Compound, Case, Method, Remark, Result
Ruddlesden-Popper Ba3Hf2O7, "(001) film at +2% biaxial strain, space group Cmcm", DFT-LDA, not checked against measurements; functionals give different space groups, "E(strained) − E(stress-free) 140.3 meV per formula unit; average biaxial stress (+ tensile, − compressive) 5.8 GPa"
a-InGaZnO4, "O atom (bonded to 2 In and 2 Ga; 2.97 Å from the defect) at an O vacancy holding one H (charge -1; as H on metal; the missing O was bonded to 1 In, 1 Ga and 1 Zn; nearest metals Ga at 1.8 Å, Zn at 2.1 Å, In at 2.6 Å, Zn at 2.7 Å and Zn at 3.3 Å)", DFT (r2SCAN), "such values missed their lab check; a learned potential made the glass; it may ionize in a larger cell; metals trap two of the electrons, and in HSE06 such forms are almost never as stable as charge +1; includes a lasting rearrangement of the glass", nuclear quadrupole coupling constant C_Q of ¹⁷O 2.84 MHz; asymmetry parameter η of the electric field gradient tensor 0.69
"AlMe2Cl adsorbed on Ir(111), with a quarter layer of O in fcc hollows (2×2)", "coverage 0.98 per nm², reacted: split into AlCH3Cl (on Ir and O) and CH3 (on O), 1 Al-C bond opened", vdW-DF2, "not checked against measurements; counts from the monomer, though the vapour can be largely dimers; other products may be lower", "energy of reactive adsorption from the gas phase, negative for exothermic adsorption -1.96 eV"
O-doped Σ13 (320)[001] symmetric tilt GB in fcc Cu, "at interstitial sites, 1.45 atoms nm⁻² of solute", LAK + Landauer transport, the same calculation in r2SCAN missed its lab check on pure metals' clean boundaries; may not be converged, solute contribution to the specific grain boundary resistance 0.166 fΩ m²; specific resistance 0.286 fΩ m²; average reflection probability R 24.9 %; Landauer conductance per unit area 0.8720 ×10¹⁵ S/m²
amorphous SiO2 with 4.1 OH/nm², "RuO4 adsorbed on a full inhibitor layer of butanoic acid (bound by nPrCOOH + OH* → C4H7O2* + H2O; 3.4 per nm²), slab cell with a surface area of 1.45 nm²", HSE06-D3(BJ)//r2SCAN+rVV10, not checked against measurements; one patch of a glass that a learned potential made; the slab has a lower form, "adsorption energy for molecular (undissociated) adsorption, negative if favourable -0.54 eV"
amorphous 1:1:2 indium-gallium-zinc oxide, "O atom (bonded to 1 In, 1 Ga and 1 Zn; 3.86 Å from the defect) at an O vacancy holding one H (charge +1; as H on metal; the missing O was bonded to 1 In, 1 Ga and 1 Zn; nearest metals Ga at 1.6 Å, In at 2.1 Å, Zn at 2.4 Å, Zn at 3.2 Å and Zn at 3.3 Å)", HSE06 on r2SCAN geometries, such values missed their lab check; a learned potential made the glass, nuclear quadrupole coupling constant C_Q of ¹⁷O 4.43 MHz
beta-N4Si3, "complex formed by a Si-site vacancy and the O interstitial, charge +3, spin 1/2, about C1 symmetry, nucleus: Si with 4 N at 1.72 to 1.83 Å, 2.74 Å from the atom with the most spin", DD-PBE0 on HSE06 geometries, the isotropic part lacks core polarization, Fermi-contact hyperfine coupling a for silicon-29 -19.7 MHz; anisotropic ²⁹Si hyperfine constant b (A∥ = a + 2b) -2.79 MHz
the gas-phase dissociative electron attachment e⁻ + RuCpH(CO)2 → RuH(CO)2⁻ + Cp, -, PBE0-D3(BJ)//ωB97X-D3(BJ), not checked against measurements, 0 K thermochemical limit for the reaction 2.81 eV